DFT results

Within r2SCAN, MgZnO2 (Pmc21) with H on 3.12% of the O sites (1.3×10²¹ cm⁻³) (ordered alloy, periodic array of neutral dopants, site beside 2 Mg and 2 Zn, at the undoped r2SCAN lattice, site symmetry m, no spin-orbit coupling) (remark: not checked against measurements; another form is close in energy, and other methods may prefer it) is found to have a host-core-aligned shift of the valence band maximum (VBM) with doping of -0.054 eV, a spectral weight retained by the valence band edge of 87 %, a percentage contribution of hydrogen to the valence band maximum (VBM) of 0.0 %, a change in CBM energy due to doping, with the host atom cores as reference of 0.174 eV, a remaining spectral weight at the bottom of the conduction band of 95 % and a H share of the CB edge of 2.9 %.
Within LAK on r2SCAN geometries, InAlP₂ (P-4m2) with a substitutional Si concentration of 6.8×10²⁰/cm³ (6.25% of Al lattice sites) (ordered alloy, neutral dopants in a periodic supercell, undoped r2SCAN lattice parameters, without SOC) (remark: not checked against measurements) is found to have a host-core-aligned shift of the valence band maximum (VBM) with doping of -0.028 eV, a spectral weight retained by the valence band edge of 99 %, a percentage contribution of silicon to the valence band maximum (VBM) of 0.3 %, a change in CBM energy due to doping, with the host atom cores as reference of -0.049 eV, a remaining spectral weight at the bottom of the conduction band of 97 % and a Si share of the CB edge of 3.3 %.
Within r2SCAN, AlAs (F-43m) with Cd on 6.25% of the Al sites (1.4×10²¹ cm⁻³) (periodic array of neutral dopants, at the undoped r2SCAN lattice, no spin-orbit coupling) (remark: not checked against measurements) is found to have a host-core-aligned shift of the valence band maximum (VBM) with doping of 0.201 eV, a spectral weight retained by the valence band edge of 82 %, a percentage contribution of cadmium to the valence band maximum (VBM) of 6.4 %, a change in CBM energy due to doping, with the host atom cores as reference of 0.108 eV, a remaining spectral weight at the bottom of the conduction band of 97 % and a Cd share of the CB edge of 3.1 %.
Within r2SCAN, heavily Sr-doped ZnO (P6₃mc) at a doping level of 5.9×10²⁰ cm⁻³ (1.39% of Zn replaced) (neutral dopants in a periodic supercell, undoped r2SCAN lattice parameters, without SOC) (remark: not checked against measurements) is found to have a host-core-aligned shift of the valence band maximum (VBM) with doping of 0.007 eV, a spectral weight retained by the valence band edge of 96 %, a percentage contribution of strontium to the valence band maximum (VBM) of 0.1 %, a change in CBM energy due to doping, with the host atom cores as reference of 0.047 eV, a remaining spectral weight at the bottom of the conduction band of 97 % and a Sr share of the CB edge of 0.3 %.
Within LAK on r2SCAN geometries, W-doped MgZnO₂ (Pmc2₁), 6.25% W_Mg, 1.3×10²¹ cm⁻³ (ordered-alloy crystal, periodically repeated neutral dopant, fixed undoped r2SCAN cell, mirror-only (m) site, no spin–orbit coupling) (remark: not checked against measurements; another form is close in energy, and other methods may prefer it) is found to have a host-core-aligned shift of the valence band maximum (VBM) with doping of -0.034 eV, a spectral weight retained by the valence band edge of 86 %, a percentage contribution of tungsten to the valence band maximum (VBM) of 0.1 % and a VBM exchange splitting ΔE_ex (minority − majority) of 0.004 eV.
HfS2 (P-3m1) with N on 5.56% of the S sites (1.7×10²¹ cm⁻³) (bulk layered crystal, periodic array of neutral dopants, at the undoped r2SCAN+rVV10 lattice, no spin-orbit coupling) was studied in TASK on r2SCAN+rVV10 geometries (remark: not checked against measurements), where its host-core-aligned shift of the valence band maximum (VBM) with doping equals -0.030 eV, its spectral weight retained by the valence band edge equals 93 %, its percentage contribution of nitrogen to the valence band maximum (VBM) equals 0.6 %, its change in CBM energy due to doping, with the host atom cores as reference equals 0.248 eV, its remaining spectral weight at the bottom of the conduction band equals 85 % and its N share of the CB edge equals 0.8 %.
Within r2SCAN, InAlP2 (P-4m2) with Ge on 6.25% of the Al sites (6.8×10²⁰ cm⁻³) (ordered alloy, periodic array of neutral dopants, at the undoped r2SCAN lattice, no spin-orbit coupling) (remark: not checked against measurements) is found to have a host-core-aligned shift of the valence band maximum (VBM) with doping of -0.014 eV, a spectral weight retained by the valence band edge of 100 %, a percentage contribution of germanium to the valence band maximum (VBM) of 0.4 %, a VBM exchange splitting ΔE_ex (minority − majority) of 0.016 eV, a change in CBM energy due to doping, with the host atom cores as reference of -0.020 eV and a remaining spectral weight at the bottom of the conduction band of 99 %.
Within r2SCAN, heavily Ta-doped ZnO (P6₃mc) at a doping level of 5.9×10²⁰ cm⁻³ (1.39% of Zn replaced) (ordered neutral dopants, r2SCAN lattice parameters of the pristine host, site symmetry 3m, spin-orbit coupling neglected) (remark: not checked against measurements; another form is close in energy, and other methods may prefer it) is found to have a host-core-aligned shift of the valence band maximum (VBM) with doping of -0.021 eV, a spectral weight retained by the valence band edge of 89 % and a percentage contribution of tantalum to the valence band maximum (VBM) of 0.0 %.
Within TASK on r2SCAN geometries, Tl-doped InP (F-43m, 6.1×10²⁰ cm⁻³, 3.12% of In sites substituted) (periodic dopant array, charge state q = 0, cell fixed to the undoped r2SCAN+rVV10 lattice, no SOC) (remark: not checked against measurements) is found to have a host-core-aligned shift of the valence band maximum (VBM) with doping of 0.016 eV, a spectral weight retained by the valence band edge of 100 %, a percentage contribution of thallium to the valence band maximum (VBM) of 1.0 %, a change in CBM energy due to doping, with the host atom cores as reference of -0.094 eV, a remaining spectral weight at the bottom of the conduction band of 89 % and a Tl share of the CB edge of 8.4 %.
4H-SiC (space group P6₃mc) in which Se replaces 6.25% of the C atoms (3.0×10²¹ cm⁻³) (neutral dopant in a periodic supercell, hexagonal site with 4 Si neighbors, undoped r2SCAN lattice parameters, 3m site symmetry, without SOC) was studied in HSE06 on r2SCAN geometries (remark: not checked against measurements; the structure may be peculiar to so small a cell; another form is close in energy, and other methods may prefer it), where its host-core-aligned shift of the valence band maximum (VBM) with doping equals 0.228 eV, its spectral weight retained by the valence band edge equals 66 % and its percentage contribution of selenium to the valence band maximum (VBM) equals 30 %.
Mg-doped GaSb (F-43m, 5.5×10²⁰ cm⁻³, 3.12% of Ga sites substituted) (periodic dopant array, charge state q = 0, cell fixed to the undoped r2SCAN+rVV10 lattice, no SOC) was studied in r2SCAN (remark: not checked against measurements), where its host-core-aligned shift of the valence band maximum (VBM) with doping equals 0.052 eV, its spectral weight retained by the valence band edge equals 98 %, its percentage contribution of magnesium to the valence band maximum (VBM) equals 0.3 %, its change in CBM energy due to doping, with the host atom cores as reference equals 0.076 eV, its remaining spectral weight at the bottom of the conduction band equals 93 % and its Mg share of the CB edge equals 0.1 %.
Within r2SCAN, Si3Ge (P-4m2) with Te on 1.56% of the Ge sites (1.9×10²⁰ cm⁻³) (ordered alloy, periodic array of neutral dopants, at the undoped r2SCAN lattice, no spin-orbit coupling) (remark: not checked against measurements; its carriers are neither clearly free nor bound) is found to have a host-core-aligned shift of the valence band maximum (VBM) with doping of -0.017 eV, a spectral weight retained by the valence band edge of 98 % and a percentage contribution of tellurium to the valence band maximum (VBM) of 0.4 %.
Within TASK on r2SCAN geometries, α-Ga₂O₃:Al (R-3c) with 1.56% of Ga replaced by Al (6.5 × 10^20 cm^-3) (neutral dopants in a periodic supercell, undoped r2SCAN lattice parameters, without SOC) (remark: not checked against measurements) is found to have a host-core-aligned shift of the valence band maximum (VBM) with doping of 0.005 eV, a spectral weight retained by the valence band edge of 99 %, a percentage contribution of aluminum to the valence band maximum (VBM) of 0.0 %, a change in CBM energy due to doping, with the host atom cores as reference of 0.021 eV, a remaining spectral weight at the bottom of the conduction band of 100 % and an Al share of the CB edge of 0.2 %.
ZnSe (F-43m) with Br on 3.12% of the Se sites (6.9×10²⁰ cm⁻³) (periodic array of neutral dopants, at the undoped r2SCAN lattice, no spin-orbit coupling) was studied in TASK on r2SCAN geometries (remark: not checked against measurements), where its host-core-aligned shift of the valence band maximum (VBM) with doping equals -0.069 eV, its spectral weight retained by the valence band edge equals 97 %, its percentage contribution of bromine to the valence band maximum (VBM) equals 0.7 %, its change in CBM energy due to doping, with the host atom cores as reference equals -0.095 eV, its remaining spectral weight at the bottom of the conduction band equals 99 % and its Br share of the CB edge equals 1.1 %.
Within LAK on r2SCAN geometries, Y-doped GaAs (F-43m, 6.9×10²⁰ cm⁻³, 3.12% of Ga sites substituted) (neutral dopants in a periodic supercell, undoped r2SCAN lattice parameters, without SOC) (remark: not checked against measurements) is found to have a host-core-aligned shift of the valence band maximum (VBM) with doping of -0.056 eV, a spectral weight retained by the valence band edge of 97 %, a percentage contribution of yttrium to the valence band maximum (VBM) of 3.5 %, a change in CBM energy due to doping, with the host atom cores as reference of 0.012 eV, a remaining spectral weight at the bottom of the conduction band of 89 % and an Y share of the CB edge of 0.1 %.
Ge-doped GaP (F-43m, 7.7×10²⁰ cm⁻³, 3.12% of Ga sites substituted) (neutral dopants in a periodic supercell, undoped r2SCAN lattice parameters, without SOC) was studied in LAK on r2SCAN geometries (remark: not checked against measurements; its carriers are neither clearly free nor bound), where its host-core-aligned shift of the valence band maximum (VBM) with doping equals -0.034 eV, its spectral weight retained by the valence band edge equals 100 %, its percentage contribution of germanium to the valence band maximum (VBM) equals 0.5 % and its VBM exchange splitting ΔE_ex (minority − majority) equals 0.008 eV.
Fd-3m diamond doped to a level of 5.5×10²¹/cm³ by replacing 3.12% of its C with Bi (neutral dopants in a periodic supercell, undoped r2SCAN lattice parameters, without SOC) was studied in TASK on r2SCAN geometries (remark: not checked against measurements; its carriers are neither clearly free nor bound), where its host-core-aligned shift of the valence band maximum (VBM) with doping equals 0.555 eV, its spectral weight retained by the valence band edge equals 67 % and its percentage contribution of bismuth to the valence band maximum (VBM) equals 14 %.
Within LAK on r2SCAN geometries, S-doped AlSb (F-43m, 5.4×10²⁰ cm⁻³, 3.12% of Sb sites substituted) (periodic dopant array, charge state q = 0, cell fixed to the undoped r2SCAN+rVV10 lattice, no SOC) (remark: not checked against measurements; its carriers are neither clearly free nor bound) is found to have a host-core-aligned shift of the valence band maximum (VBM) with doping of -0.054 eV, a spectral weight retained by the valence band edge of 95 % and a percentage contribution of sulfur to the valence band maximum (VBM) of 0.6 %.
Si-doped InSb (F-43m, 9.0×10²⁰ cm⁻³, 6.25% of In sites substituted) (periodic dopant array, charge state q = 0, cell fixed to the undoped r2SCAN+rVV10 lattice, no SOC) was studied in HSE06 on r2SCAN geometries (remark: not checked against measurements), where its host-core-aligned shift of the valence band maximum (VBM) with doping equals -0.091 eV, its spectral weight retained by the valence band edge equals 96 %, its percentage contribution of silicon to the valence band maximum (VBM) equals 0.5 %, its change in CBM energy due to doping, with the host atom cores as reference equals -0.294 eV, its remaining spectral weight at the bottom of the conduction band equals 92 % and its Si share of the CB edge equals 4.2 %.
AlSb:Si (F-43m, [Si] = 1.1×10²¹ cm⁻³, 6.25% of the Sb sublattice) (periodic dopant array, charge state q = 0, cell fixed to the undoped r2SCAN+rVV10 lattice, no SOC) was studied in LAK on r2SCAN geometries (remark: not checked against measurements), where its host-core-aligned shift of the valence band maximum (VBM) with doping equals 0.119 eV, its spectral weight retained by the valence band edge equals 99 %, its percentage contribution of silicon to the valence band maximum (VBM) equals 3.8 %, its change in CBM energy due to doping, with the host atom cores as reference equals 0.078 eV, its remaining spectral weight at the bottom of the conduction band equals 99 % and its Si share of the CB edge equals 1.3 %.
rutile GeO₂ (P42/mnm) with Zr/(Zr+Ge) = 6.25% (2.2×10²¹ cm⁻³) (neutral dopants in a periodic supercell, undoped r2SCAN lattice parameters, without SOC) was studied in LAK on r2SCAN geometries (remark: not checked against measurements), where its host-core-aligned shift of the valence band maximum (VBM) with doping equals -0.016 eV, its spectral weight retained by the valence band edge equals 98 %, its percentage contribution of zirconium to the valence band maximum (VBM) equals 0.1 %, its change in CBM energy due to doping, with the host atom cores as reference equals 0.328 eV, its remaining spectral weight at the bottom of the conduction band equals 88 % and its Zr share of the CB edge equals 0.5 %.
Sn-doped AlN (P63mc, 2.78% of Al sites substituted, 1.3×10²¹ cm⁻³) (neutral dopants in a periodic supercell, undoped r2SCAN lattice parameters, without SOC) was studied in LAK on r2SCAN geometries (remark: not checked against measurements), where its host-core-aligned shift of the valence band maximum (VBM) with doping equals -0.004 eV, its spectral weight retained by the valence band edge equals 91 %, its percentage contribution of tin to the valence band maximum (VBM) equals 1.5 % and its VBM exchange splitting ΔE_ex (minority − majority) equals 0.039 eV.
SiGe:Se (F-43m, [Se] = 1.5×10²¹ cm⁻³, 6.25% of the Si sublattice) (neutral dopants periodically arranged in the ordered alloy, cell fixed to the undoped r2SCAN one, site point group -43m, spin-orbit interaction omitted) was studied in r2SCAN (remark: not checked against measurements; its carriers are neither clearly free nor bound), where its host-core-aligned shift of the valence band maximum (VBM) with doping equals -0.193 eV, its spectral weight retained by the valence band edge equals 92 % and its percentage contribution of selenium to the valence band maximum (VBM) equals 4.0 %.
F-43m 3C-SiC with 1.56% Zn occupancy of the C site (7.6×10²⁰ cm⁻³) (neutral dopants in a periodic supercell, undoped r2SCAN lattice parameters, without SOC) was studied in LAK on r2SCAN geometries (remark: not checked against measurements), where its host-core-aligned shift of the valence band maximum (VBM) with doping equals -0.099 eV, its spectral weight retained by the valence band edge equals 87 %, its percentage contribution of zinc to the valence band maximum (VBM) equals 0.5 %, its VBM exchange splitting ΔE_ex (minority − majority) equals 0.019 eV, its change in CBM energy due to doping, with the host atom cores as reference equals 0.027 eV and its remaining spectral weight at the bottom of the conduction band equals 97 %.
InGaZnO4 (R3m) with W on 4% of the Zn sites (4.9×10²⁰ cm⁻³) (crystal with Ga and Zn in separate layers, periodic array of neutral dopants, at the undoped r2SCAN lattice, site symmetry 3m, no spin-orbit coupling) was studied in TASK on r2SCAN geometries (remark: not checked against measurements), where its host-core-aligned shift of the valence band maximum (VBM) with doping equals -0.034 eV, its spectral weight retained by the valence band edge equals 82 %, its percentage contribution of tungsten to the valence band maximum (VBM) equals 0.1 %, its VBM exchange splitting ΔE_ex (minority − majority) equals 0.001 eV, its change in CBM energy due to doping, with the host atom cores as reference equals -0.074 eV and its remaining spectral weight at the bottom of the conduction band equals 99 %.
4H-SiC (P63mc) with O on 1.56% of the C sites (7.6×10²⁰ cm⁻³) (periodic array of neutral dopants, site beside 4 Si (quasi-cubic), at the undoped r2SCAN lattice, site symmetry m, no spin-orbit coupling) was studied in TASK on r2SCAN geometries (remark: not checked against measurements; another form is close in energy, and other methods may prefer it), where its host-core-aligned shift of the valence band maximum (VBM) with doping equals -0.045 eV, its spectral weight retained by the valence band edge equals 94 %, its percentage contribution of oxygen to the valence band maximum (VBM) equals 0.6 %, its change in CBM energy due to doping, with the host atom cores as reference equals 0.030 eV, its remaining spectral weight at the bottom of the conduction band equals 80 % and its O share of the CB edge equals 0.2 %.
GaN (P63mc) with Ti on 2.78% of the Ga sites (1.2×10²¹ cm⁻³) (periodic array of neutral dopants, at the undoped r2SCAN lattice, site symmetry m, no spin-orbit coupling) was studied in r2SCAN (remark: not checked against measurements; another form is close in energy, and other methods may prefer it; dopant states pin the Fermi level, so the carrier count is an estimate), where its host-core-aligned shift of the valence band maximum (VBM) with doping equals -0.061 eV, its spectral weight retained by the valence band edge equals 94 %, its percentage contribution of titanium to the valence band maximum (VBM) equals 0.6 %, its VBM exchange splitting ΔE_ex (minority − majority) equals 0.003 eV, its change in CBM energy due to doping, with the host atom cores as reference equals 0.050 eV and its remaining spectral weight at the bottom of the conduction band equals 98 %.
Within r2SCAN, CdTe (F-43m) with Cu on 6.25% of the Cd sites (9.0×10²⁰ cm⁻³) (periodic array of neutral dopants, at the undoped r2SCAN+rVV10 lattice, no spin-orbit coupling) (remark: not checked against measurements) is found to have a host-core-aligned shift of the valence band maximum (VBM) with doping of 0.182 eV, a spectral weight retained by the valence band edge of 86 %, a percentage contribution of copper to the valence band maximum (VBM) of 16 %, a change in CBM energy due to doping, with the host atom cores as reference of 0.041 eV, a remaining spectral weight at the bottom of the conduction band of 100 % and a Cu share of the CB edge of 2.0 %.
Within r2SCAN, Fd-3m diamond doped to a level of 2.8×10²¹/cm³ by replacing 1.56% of its C with Sb (neutral dopants in a periodic supercell, undoped r2SCAN lattice parameters, without SOC) (remark: not checked against measurements) is found to have a host-core-aligned shift of the valence band maximum (VBM) with doping of 0.141 eV, a spectral weight retained by the valence band edge of 88 %, a percentage contribution of antimony to the valence band maximum (VBM) of 7.4 %, a change in CBM energy due to doping, with the host atom cores as reference of -0.192 eV, a remaining spectral weight at the bottom of the conduction band of 95 % and a Sb share of the CB edge of 10 %.
Within LAK on r2SCAN geometries, V-substituted Si₃Ge (P-4m2, 6.25% of Ge atoms replaced, dopant density 7.5×10²⁰ cm⁻³) (ordered alloy, neutral dopants in a periodic supercell, undoped r2SCAN lattice parameters, without SOC) (remark: not checked against measurements) is found to have a host-core-aligned shift of the valence band maximum (VBM) with doping of -0.169 eV, a spectral weight retained by the valence band edge of 80 %, a percentage contribution of vanadium to the valence band maximum (VBM) of 12 % and a VBM exchange splitting ΔE_ex (minority − majority) of 0.102 eV.
Se-doped AlAs (F-43m, 6.8×10²⁰ cm⁻³, 3.12% of As sites substituted) (neutral dopants in a periodic supercell, undoped r2SCAN lattice parameters, without SOC) was studied in TASK on r2SCAN geometries (remark: not checked against measurements), where its host-core-aligned shift of the valence band maximum (VBM) with doping equals -0.061 eV, its spectral weight retained by the valence band edge equals 98 %, its percentage contribution of selenium to the valence band maximum (VBM) equals 1.1 %, its change in CBM energy due to doping, with the host atom cores as reference equals -0.082 eV, its remaining spectral weight at the bottom of the conduction band equals 99 % and its Se share of the CB edge equals 2.5 %.
Within TASK on r2SCAN geometries, R3m InGaZnO₄ with Si substituted for 4% of the Zn atoms (4.9×10²⁰ cm⁻³) (host crystal with unmixed Ga and Zn layers at its undoped r2SCAN lattice constants, regularly spaced neutral dopants on sites with mirror symmetry only, without spin-orbit effects) (remark: not checked against measurements) is found to have a host-core-aligned shift of the valence band maximum (VBM) with doping of -0.021 eV, a spectral weight retained by the valence band edge of 82 %, a percentage contribution of silicon to the valence band maximum (VBM) of 0.0 %, a change in CBM energy due to doping, with the host atom cores as reference of -0.079 eV, a remaining spectral weight at the bottom of the conduction band of 99 % and a Si share of the CB edge of 0.2 %.